Simulation summary

1. amorphous Al$_{2}$O$_{3}$ surface bearing 7.2 OH groups per nm², full inhibitor layer of butylphosphonic acid (bound by BuPO3H2 + OH* → PC4H10O3* + H2O), 1.11 nm² slab cell, inhibitor loading 5.4 molecules/nm²: r2SCAN+rVV10 (remark: one patch of a glass that a learned potential made; the slab has a lower form) highest occupied level of the slab (relative to vacuum) -6.36 eV, lowest unoccupied level of the slab (relative to vacuum) -1.65 eV
2. (101) surface of α-cristobalite SiO$_{2}$ with 4.9 Q³ silanols per nm², reaction O-SiHMe2* + H → O-SiMe2* + H2 (hydrogen abstraction by a radical; following O-H* + SiH2Me2 → O-SiHMe2* + H2; the grafted Si is bonded to one O of the surface), cell area 1.63 nm²: r2SCAN+rVV10 highest occupied level of the slab (before the step, relative to vacuum) -7.60 eV, lowest unoccupied level of the slab (before the step, relative to vacuum) -1.40 eV, highest occupied level of the slab (after the step, with any gaseous product gone, relative to vacuum) -4.93 eV, lowest unoccupied level of the slab (after the step, with any gaseous product gone, relative to vacuum) -2.45 eV
3. Si(110), with one H on each top Si atom, 1.25 nm² cell: r2SCAN+rVV10 highest occupied level of the slab (relative to vacuum) -5.30 eV, lowest unoccupied level of the slab (relative to vacuum) -3.23 eV
4. bare GaN(11$\bar{2}$0), reaction N2H4(g) → N2H3* + H* (dissociative adsorption; N2H3 goes to the Ga atom and H to the N atom) at two bonded surface atoms (bare Ga and bare N), cell area 1.14 nm²: r2SCAN+rVV10 (remark: its k-points omit Γ, so the gap may be too wide) highest occupied level of the slab (before the step, relative to vacuum) -6.22 eV, lowest unoccupied level of the slab (before the step, relative to vacuum) -3.12 eV
5. amorphous Si$_{3}$N$_{4}$ with F and NH surface densities of 4.3 and 4.3 nm⁻², respectively, etch step (*N)2SiF2 + HF(g) → (*N)SiF3 + *NH (HF breaking the Si-N back bond; once the site has reacted with 1 HF), Si site, starting coordination 2 F (1.58, 1.58 Å) + 2 N (1.72, 1.74 Å), rupture of the 1.72 Å bond, lateral cell area 1.16 nm²: r2SCAN+rVV10 (remark: one patch of a glass that a learned potential made; one site of one small amorphous model; the surface is metastable, as it has a lower form) highest occupied level of the slab (before the step, relative to vacuum) -6.28 eV, lowest unoccupied level of the slab (before the step, relative to vacuum) -2.10 eV, change in the cell's outward dipole (at the transition state, from the surface before the step) -0.20 e Å, Hirshfeld charge of the reacting N atom (at the transition state) -0.29 e
6. initially bare monoclinic ZrO2(-111), after adsorbing 1.5 HBr per nm², 1.33 nm² cell: HSE06//r2SCAN+rVV10 highest occupied level of the slab (relative to vacuum) -7.53 eV, lowest unoccupied level of the slab (relative to vacuum) -2.67 eV
7. H-covered Si$_{0.5}$Ge$_{0.5}$(100) surface (2×1, 1 H on each dimer atom), etch step (*Si)Si(OH)3 + H2O(g) → *SiH + Si(OH)4(g) (H2O breaking the last Si-Si back bond; once the site has reacted with 2 H2O), before its 2.36 Å bond breaks, the reacting Si has bonded neighbors O at 1.63, 1.64, 1.65 Å and Si at 2.36 Å, simulation cell area 1.22 nm²: r2SCAN+rVV10 (remark: its k-points omit Γ, so the gap may be too wide; may include the relief of strain in an etched pit; one random arrangement of the alloy) highest occupied level of the slab (after the step, with any gaseous product gone, relative to vacuum) -5.07 eV, lowest unoccupied level of the slab (after the step, with any gaseous product gone, relative to vacuum) -3.24 eV
8. 2×2 Al-adatom reconstruction of clean AlN(0001), neutral In atom on Al's site, cell area 1.00 nm²: r2SCAN+rVV10 (remark: its k-points omit Γ, so the gap may be too wide) highest occupied level of the slab (with In in an adatom's place, relative to vacuum) -4.41 eV, lowest unoccupied level of the slab (with In in an adatom's place, relative to vacuum) -3.14 eV, highest occupied level of the slab (with In in the top atomic layer (a site that bears an adatom), relative to vacuum) -4.39 eV, lowest unoccupied level of the slab (with In in the top atomic layer (a site that bears an adatom), relative to vacuum) -3.10 eV
9. clean Si(001)-2×1, with its top layer of P, neutral Sn atom on Si's site, cell area 2.36 nm²: r2SCAN+rVV10 (remark: its k-points omit Γ, so the gap may be too wide) highest occupied level of the slab (with Sn in the fourth atomic layer (between the dimer rows), relative to vacuum) -5.82 eV, lowest unoccupied level of the slab (with Sn in the fourth atomic layer (between the dimer rows), relative to vacuum) -4.64 eV, highest occupied level of the slab (with Sn in the fourth atomic layer (under a dimer row), relative to vacuum) -5.83 eV, lowest unoccupied level of the slab (with Sn in the fourth atomic layer (under a dimer row), relative to vacuum) -4.63 eV
10. S-substituted wurtzite ZnO(10$\bar{1}$0) (0.7 O per nm² replaced, starting from the bare surface), 1.34 nm² supercell: r2SCAN+rVV10 highest occupied level of the slab (relative to vacuum) -5.93 eV, lowest unoccupied level of the slab (relative to vacuum) -4.75 eV